Computed values

Compound, System, Method, Remark, Result
amorphous phase of In-Ga-Zn-O with 1:2:1 cation stoichiometry, "O atom (bonded to 1 In and 3 Zn; 3.51 Å from the defect) at an O vacancy holding one H (charge +1; as H on metal; the missing O was bonded to 1 In, 1 Ga and 1 Zn; nearest metals Ga at 1.8 Å, Zn at 2.3 Å, In at 2.6 Å, Ga at 3.2 Å and Zn at 3.3 Å)", r2SCAN meta-GGA, such values missed their lab check; a learned potential made the glass, quadrupole coupling C_Q of ¹⁷O 3.36 MHz; field-gradient asymmetry η 0.56
amorphous In-Zn-O with In:Zn = 2:1, "O atom (bonded to 4 In; 2.43 Å from the defect) at interstitial H (charge +1; as a hydroxyl; nearest metals Zn at 2.5 Å, In at 2.6 Å, In at 2.6 Å, Zn at 2.7 Å and In at 2.8 Å)", HSE06 on r2SCAN geometries, "such values missed their lab check; a learned potential made the glass; the sign means little, as η is near 1", quadrupole coupling C_Q of ¹⁷O 1.72 MHz
amorphous Ga-Zn-O with Ga:Zn = 1:1, "O atom (bonded to 3 Ga at 1.84 to 1.99 Å), quenched, defect-free, sample ID 7", LAK on r2SCAN geometries, such values missed their lab check; a learned potential made the glass, quadrupole coupling C_Q of ¹⁷O 3.73 MHz
amorphous Ga-Zn-O with Ga:Zn = 1:2, "O atom (bonded to 2 Ga and 2 Zn; 3.69 Å from the defect) at an O vacancy holding one H (charge -1; as H on metal; the missing O was bonded to 1 Ga and 2 Zn; nearest metals Zn at 1.4 Å, Ga at 1.6 Å, Zn at 2.3 Å, Zn at 3.2 Å and Zn at 3.3 Å)", r2SCAN meta-GGA, "such values missed their lab check; a learned potential made the glass; metals trap two of the electrons, and in HSE06 such forms are almost never as stable as charge +1", quadrupole coupling C_Q of ¹⁷O 2.21 MHz; field-gradient asymmetry η 0.81
amorphous In-Zn oxide (In:Zn = 1:2), "O atom (bonded to 2 In and 2 Zn; to 2 In and 3 Zn without the defect; 3.14 Å from the defect) at an O vacancy (charge 0; the missing O was bonded to 2 In and 2 Zn; nearest metals Zn at 2.1 Å, Zn at 2.2 Å, In at 2.3 Å, In at 2.6 Å and Zn at 3.3 Å)", HSE06 on r2SCAN geometries, "such values missed their lab check; a learned potential made the glass; the sign means little, as η is near 1", quadrupole coupling C_Q of ¹⁷O -3.08 MHz
amorphous phase of In-Ga-Zn-O with 2:3:1 cation stoichiometry, "O atom (bonded to 3 In; to 3 In and 1 Ga without the defect; 2.78 Å from the defect) at an O vacancy (charge +2; the missing O was bonded to 1 In and 2 Ga; nearest metals Ga at 1.9 Å, In at 2.0 Å, Ga at 2.2 Å, In at 2.9 Å and Ga at 3.6 Å)", LAK on r2SCAN geometries, such values missed their lab check; a learned potential made the glass; includes a lasting rearrangement of the glass, quadrupole coupling C_Q of ¹⁷O 3.39 MHz
amorphous In-Ga-Zn oxide (In:Ga:Zn = 1:3:6), "O atom (bonded to 2 Ga and 2 Zn; 3.34 Å from the defect) at an O vacancy with one H 2.9 Å away (charge -1; as H on metal; the missing O was bonded to 1 Ga and 2 Zn; the metals nearest to the vacant site are Ga at 1.5 Å, Zn at 1.7 Å, Zn at 1.8 Å, Zn at 2.7 Å and Ga at 3.3 Å)", HSE06 on r2SCAN geometries, "such values missed their lab check; a learned potential made the glass; metals trap two of the electrons, and in HSE06 such forms are almost never as stable as charge +1", quadrupole coupling C_Q of ¹⁷O -3.26 MHz
amorphous In-Ga-O with In:Ga = 2:1, "O atom (bonded to 4 In at 2.10 to 2.38 Å), quenched, defect-free, sample ID 7", LAK on r2SCAN geometries, such values missed their lab check; a learned potential made the glass, quadrupole coupling C_Q of ¹⁷O -2.71 MHz